DFT results

compound	symmetry	method	result
Sn3Si4C3	No. 160	PBEsol	elastic constant C33 208.7 GPa; elastic constant C44 6.97 GPa; Poisson's ratio (Hill average) 0.387
CaY2InN	No. 123	PBEsol	elastic constant C33 145.3 GPa; elastic constant C44 63.60 GPa; Poisson's ratio (Hill average) 0.188; longitudinal speed of sound in a polycrystal 5.633 km/s; transverse speed of sound in a polycrystal 3.490 km/s; elastic Debye temperature 409.3 K
NaNbO2	No. 194	PBEsol	elastic constant C33 298.1 GPa; elastic constant C44 50.79 GPa; Poisson's ratio (Hill average) 0.246; longitudinal speed of sound in a polycrystal 7.051 km/s; transverse speed of sound in a polycrystal 4.090 km/s; elastic Debye temperature 607.5 K
Zr4TiAg	No. 123	PBEsol	elastic constant C33 141.2 GPa; elastic constant C44 54.57 GPa; Drude plasma energy (mean over directions) 3.422 eV; Drude plasma energy (in the basal plane) 3.757 eV; Drude plasma energy (along c) 2.625 eV; resistivity times mean free path, ρλ (mean over directions) 13.48 10⁻¹⁶ Ω m²
Pd5AlGe	No. 123	PBEsol	elastic constant C33 235.6 GPa; elastic constant C44 87.05 GPa; Poisson's ratio (Hill average) 0.334; longitudinal speed of sound in a polycrystal 5.192 km/s; transverse speed of sound in a polycrystal 2.590 km/s; elastic Debye temperature 350.6 K
Zn2SnSe4	No. 121	PBEsol	elastic constant C33 57.88 GPa; elastic constant C44 29.85 GPa; Poisson's ratio (Hill average) 0.251; longitudinal speed of sound in a polycrystal 3.447 km/s; transverse speed of sound in a polycrystal 1.986 km/s; elastic Debye temperature 224.9 K
ZnSnF6 (zinc hexafluorostannate)	No. 149	PBEsol	elastic constant C33 105.6 GPa; elastic constant C44 39.77 GPa; Poisson's ratio (Hill average) 0.261; longitudinal speed of sound in a polycrystal 4.240 km/s; transverse speed of sound in a polycrystal 2.413 km/s; elastic Debye temperature 341.0 K
BaNiBr6	No. 166	PBEsol	elastic constant C33 61.82 GPa; elastic constant C44 16.38 GPa; Poisson's ratio (Hill average) 0.295; longitudinal speed of sound in a polycrystal 2.790 km/s; transverse speed of sound in a polycrystal 1.504 km/s; elastic Debye temperature 165.7 K
Lu2Ru3Pt	No. 166	PBEsol	elastic constant C33 319.6 GPa; elastic constant C44 87.84 GPa; Poisson's ratio (Hill average) 0.332; longitudinal speed of sound in a polycrystal 4.628 km/s; transverse speed of sound in a polycrystal 2.322 km/s; elastic Debye temperature 302.0 K
In2Al2AsSb3	No. 115	LDA	elastic constant C33 77.06 GPa; elastic constant C44 34.67 GPa; Poisson's ratio (Hill average) 0.289; Vickers hardness (empirical estimate) 4.132 GPa; longitudinal speed of sound in a polycrystal 4.217 km/s; transverse speed of sound in a polycrystal 2.297 km/s
TiMo3S5Se3	P3m1	r2SCAN+rVV10	elastic constant C33 51.23 GPa; elastic constant C44 16.42 GPa; Poisson's ratio (Hill average) 0.207
TaMoRu4Pt2	I4/mmm	optPBE-vdW	elastic constant C33 418.2 GPa; elastic constant C44 215.4 GPa; Poisson's ratio (Hill average) 0.249; longitudinal speed of sound in a polycrystal 5.831 km/s; transverse speed of sound in a polycrystal 3.370 km/s; elastic Debye temperature 452.1 K
KHCl2	No. 140	PBEsol	elastic constant C33 21.86 GPa; elastic constant C44 6.55 GPa; Poisson's ratio (Hill average) 0.269; longitudinal speed of sound in a polycrystal 3.702 km/s; transverse speed of sound in a polycrystal 2.081 km/s; elastic Debye temperature 242.8 K
NaLaScNbO6	No. 146	HSE06	elastic constant C33 123.8 GPa; elastic constant C44 41.13 GPa; highest zone-centre vibration of the computed cell 729.6 cm⁻¹; Poisson's ratio (Hill average) 0.288; longitudinal speed of sound in a polycrystal 5.786 km/s; transverse speed of sound in a polycrystal 3.157 km/s
CsRb2BiF6	No. 146	HSE06	elastic constant C33 21.10 GPa; elastic constant C44 8.77 GPa; Poisson's ratio (Hill average) 0.332; longitudinal speed of sound in a polycrystal 2.750 km/s; transverse speed of sound in a polycrystal 1.378 km/s; elastic Debye temperature 159.1 K
TiNi4Al5	No. 123	PBEsol	elastic constant C33 214.3 GPa; elastic constant C44 126.7 GPa; Poisson's ratio (Hill average) 0.282; longitudinal speed of sound in a polycrystal 6.915 km/s; transverse speed of sound in a polycrystal 3.810 km/s; elastic Debye temperature 544.4 K
LiCaAs	No. 187	PBEsol	elastic constant C33 101.1 GPa; elastic constant C44 16.78 GPa; Poisson's ratio (Hill average) 0.235; longitudinal speed of sound in a polycrystal 5.090 km/s; transverse speed of sound in a polycrystal 2.995 km/s; elastic Debye temperature 358.6 K
MoSi5Ge6	No. 156	GFN1-xTB (tight binding)	elastic constant C33 140.9 GPa; elastic constant C44 18.56 GPa; Poisson's ratio (Hill average) 0.346; longitudinal speed of sound in a polycrystal 5.258 km/s; transverse speed of sound in a polycrystal 2.554 km/s; elastic Debye temperature 299.2 K
Rb2CaF4	No. 139	PBE0	elastic constant C33 69.76 GPa; elastic constant C44 14.06 GPa; Poisson's ratio (Hill average) 0.284; longitudinal speed of sound in a polycrystal 4.287 km/s; transverse speed of sound in a polycrystal 2.356 km/s; elastic Debye temperature 288.1 K
InAlBSb3	No. 156	LDA	elastic constant C33 140.2 GPa; elastic constant C44 28.06 GPa; Poisson's ratio (Hill average) 0.282; Vickers hardness (empirical estimate) 4.559 GPa; longitudinal speed of sound in a polycrystal 4.272 km/s; transverse speed of sound in a polycrystal 2.355 km/s
SrCdSSe	R3m	PBEsol	elastic constant C33 86.51 GPa; elastic constant C44 23.98 GPa; Poisson's ratio (Hill average) 0.339; longitudinal speed of sound in a polycrystal 4.080 km/s; transverse speed of sound in a polycrystal 2.012 km/s; elastic Debye temperature 232.2 K
MgCd3Sn2O8	R-3m	PBEsol	elastic constant C33 227.0 GPa; elastic constant C44 38.31 GPa; Poisson's ratio (Hill average) 0.365; longitudinal speed of sound in a polycrystal 5.501 km/s; transverse speed of sound in a polycrystal 2.533 km/s; elastic Debye temperature 359.6 K
ZrIr2Zn	No. 123	PBEsol	elastic constant C33 311.3 GPa; elastic constant C44 99.95 GPa; Drude plasma energy (mean over directions) 4.036 eV; Drude plasma energy (in the basal plane) 3.819 eV; Drude plasma energy (along c) 4.438 eV; resistivity times mean free path, ρλ (mean over directions) 21.30 10⁻¹⁶ Ω m²
PtAg2Cu3	P-6m2	PBEsol	elastic constant C33 255.4 GPa; elastic constant C44 40.97 GPa; Poisson's ratio (Hill average) 0.348; longitudinal speed of sound in a polycrystal 4.434 km/s; transverse speed of sound in a polycrystal 2.141 km/s; elastic Debye temperature 297.9 K
chalcopyrite MgSiP2	I-42d	r²SCAN	elastic constant C33 89.99 GPa; elastic constant C44 57.47 GPa; Poisson's ratio (Hill average) 0.293; longitudinal speed of sound in a polycrystal 7.580 km/s; transverse speed of sound in a polycrystal 4.101 km/s; elastic Debye temperature 495.7 K
SrLa2Ag	P4mm	PBEsol	elastic constant C33 35.74 GPa; elastic constant C44 20.33 GPa; Drude plasma energy (mean over directions) 3.085 eV; Drude plasma energy (in the basal plane) 3.144 eV; Drude plasma energy (along c) 2.963 eV; resistivity times mean free path, ρλ (mean over directions) 18.16 10⁻¹⁶ Ω m²
LaCoSn5	No. 123	PBEsol	elastic constant C33 127.7 GPa; elastic constant C44 23.19 GPa; Poisson's ratio (Hill average) 0.319; longitudinal speed of sound in a polycrystal 3.796 km/s; transverse speed of sound in a polycrystal 1.959 km/s; elastic Debye temperature 228.8 K
SrLaAg2Si2	No. 164	PBEsol	elastic constant C33 70.37 GPa; elastic constant C44 36.36 GPa; Drude plasma energy (mean over directions) 3.109 eV; Drude plasma energy (in the basal plane) 3.721 eV; Drude plasma energy (along c) 1.143 eV; resistivity times mean free path, ρλ (mean over directions) 25.43 10⁻¹⁶ Ω m²
Ru2IrSi3	No. 123	PBEsol	elastic constant C33 405.7 GPa; elastic constant C44 107.0 GPa; Drude plasma energy (mean over directions) 5.564 eV; Drude plasma energy (in the basal plane) 5.654 eV; Drude plasma energy (along c) 5.380 eV; resistivity times mean free path, ρλ (mean over directions) 11.49 10⁻¹⁶ Ω m²
Sr2RhAg	No. 123	HISS	elastic constant C33 57.34 GPa; elastic constant C44 19.82 GPa; Poisson's ratio (Hill average) 0.313; longitudinal speed of sound in a polycrystal 3.197 km/s; transverse speed of sound in a polycrystal 1.669 km/s; elastic Debye temperature 185.8 K
ZrCu2Ga2	No. 139	PBEsol	elastic constant C33 188.5 GPa; elastic constant C44 62.15 GPa; Poisson's ratio (Hill average) 0.342; longitudinal speed of sound in a polycrystal 5.016 km/s; transverse speed of sound in a polycrystal 2.461 km/s; elastic Debye temperature 332.8 K
Y2InP	R-3m	PBEsol	elastic constant C33 97.26 GPa; elastic constant C44 43.54 GPa; Drude plasma energy (mean over directions) 3.700 eV; Drude plasma energy (in the basal plane) 4.039 eV; Drude plasma energy (along c) 2.905 eV; resistivity times mean free path, ρλ (mean over directions) 19.05 10⁻¹⁶ Ω m²